Computed values

According to r2SCAN+rVV10, the reaction O-H* + SiH2I2 → O-SiHI2* + H2 on amorphous SiO2 with 4.1 OH per nm² (1.45 nm² cell) (remark: one patch of a glass that a learned potential made; the slab has a lower form) has a Bader charge on the reacting Si atom in the transition state of 2.64 e.
According to r2SCAN+rVV10, the reaction OH* + AcOH → OAc* + H2O (AcOH = acetic acid) on OH/NH-covered β-Si₃N₄(0001), with 6.0 OH nm⁻² and 6.0 NH nm⁻² (A = 1.50 nm² per cell) (remark: the slab has a lower form) has a Bader charge on the reacting Si atom in the transition state of 3.23 e and a Bader charge on the reacting H atom in the transition state of 0.64 e.